DFT results

With optPBE-vdW, we obtain for In5PSb4 (I-4, no. 82) a V/N of 35 A^3/atom.
Calculations on YClIBr (C2, no. 5) with HSE06+D3 yield a V/N of 39 A^3/atom.
With HSE06, we obtain for TiVAl2 (I4/mmm) a V/N of 15 A^3/atom.
Calculations on CsRbCaCl4 (I4mm, no. 107) with MS2 yield a V/N of 35 A^3/atom.
With MACE-MPA-0 (machine-learned potential), we obtain for NbV3C4 (Pmmm) a V/N of 10 A^3/atom.
With r2SCAN, we obtain for BiScS3 (P2_1/m, no. 11) (remark: doubtful: two programs disagree under PBEsol) a V/N of 26 A^3/atom.
Calculations on 1T-hafnium diselenide (-1.6% uniaxial strain along [1-100]) with PET-MAD-S 1.6+D3(BJ) (machine-learned potential) yield a V/N of 25 A^3/atom.
Calculations on Nb2W2TiC5 (P3m1, no. 156) with PBEsol yield a V/N of 11 A^3/atom.